Formula; Space group; System; Functional; Remark; Result
Ge₃C; P3m1; +1.2% (10-10) biaxial strain; GFN1-xTB (tight binding); -; "density of states within about 0.2 eV of the Fermi level 0.085 states/eV per atom; energy relative to the unstrained cell 2.830 meV/atom; mean in-plane stress, positive in tension 1.936 GPa"
HfRu₂NiSi₄; Pm; -; WC; -; density of states within about 0.2 eV of the Fermi level 0.336 states/eV per atom
cubic perovskite BaFeO₃; -; -; BLYP; -; "density of states within about 0.2 eV of the Fermi level 0.229 states/eV per atom; spin polarisation near the Fermi level -21.17 %; largest spin moment on one atom 2.726 μB"
ordered Ta₀.₅Nb₀.₅N; P-6m2; +3% biaxial (0001) strain at constant perpendicular cell length; rev-vdW-DF2; -; "density of states within about 0.2 eV of the Fermi level 0.215 states/eV per atom; mean Fermi velocity 4.602 10⁵ m/s"
HfTi₂NbN₄; P2/m; at p = 4 GPa; PW91; -; density of states within about 0.2 eV of the Fermi level 0.426 states/eV per atom
L12 CoPd₃; -; -; BLYP; -; "density of states within about 0.2 eV of the Fermi level 1.756 states/eV per atom; mean Fermi velocity 2.207 10⁵ m/s; spin polarisation near the Fermi level -74.93 %; shear modulus (Hill average) 45.82 GPa; Young's modulus (Hill average) 123.9 GPa; elastic constant C11 174.1 GPa"
LiBSeTe; Pmm2; on the lattice of LiBSTe; DFT (PBEsol); -; "density of states within about 0.2 eV of the Fermi level 0.167 states/eV per atom; mean Fermi velocity 9.658 10⁵ m/s"
Na₂PbSnO₄; P-6m2; -; PBE+D3(BJ); -; density of states within about 0.2 eV of the Fermi level 0.087 states/eV per atom
VAsF; P3m1; -; PBE+D2; -; density of states within about 0.2 eV of the Fermi level 0.611 states/eV per atom
PtNiGeSi; Pm; -; DFT (LDA); -; density of states within about 0.2 eV of the Fermi level 0.253 states/eV per atom
W₃Ge₂Si₄; Cm; +0.75% (100) biaxial strain; DFT (r2SCAN); doubtful; density of states within about 0.2 eV of the Fermi level 0.092 states/eV per atom
Ca₂ZrFeO₆; Fm-3m; in the Ba₂ZrFeO₆ lattice; DFT (PBE); doubtful; "density of states within about 0.2 eV of the Fermi level 0.216 states/eV per atom; spin polarisation near the Fermi level 58.02 %"